Compound  Symmetry  Case  Functional  Remark  E_f [eV]
Ca2Pd3Zn  R-3m  neutral missing Ca atom (V_Ca), pure-element reservoirs, 24-atom supercell  PBEsol  -  1.7
Li3As  P63/mmc  neutral Ar interstitial, 24-atom cell, As-rich  TPSS  -  2.5
NbSi4C5  P3m1  neutral Li in an interstitial position (Li_i), pure-element reservoirs, 70-atom supercell  MACE-MPA-0 (machine-learned potential)  -  0.9
MoCo3  I4/mmm  neutral Co on the Mo site (Co_Mo), Mo-rich limit, 32-atom supercell  r²SCAN  -  -0.2
Ca2LaAl9  C2/m  neutral Ca vacancy, 36-atom cell, from the pure elements  r²SCAN  -  2.2
Rb2MgFeH6  P-3m1  neutral interstitial Fe (Fe_i), pure-element reservoirs, 60-atom supercell  HSE06  -  3.5
Hf6Zr2C3N5  Cm  neutral Zr on the Hf site (Zr_Hf) (site 1 of 6), pure-element reservoirs, 48-atom supercell  HSE06  doubtful: it includes the strain energy of another functional's geometry  -0.2
Ba3MgAg2  P4/mmm  neutral Ag-on-Mg antisite, 24-atom cell, from the pure elements  PBEsol  doubtful  -0.1
AgTeF6  Fm-3m  neutral interstitial F (F_i), pure-element reservoirs, 32-atom supercell  PBEsol  -  0.6
ScHfGa6  P4/mmm  neutral Sc-on-Ga antisite (next to 8 Ga and 4 Hf), 32-atom cell, from the pure elements  r²SCAN  doubtful  -0.3
Hf4Cr2CN5  P-3m1  neutral missing N atom (V_N) (next to 6 Cr), pure-element reservoirs, 48-atom supercell  PBEsol  -  1.0
Cd6SSe3Te2  Pm  neutral Se on the Te site (Se_Te) (site 1 of 2), pure-element reservoirs, 24-atom supercell  WC  doubtful: it includes the strain energy of another functional's geometry  -0.4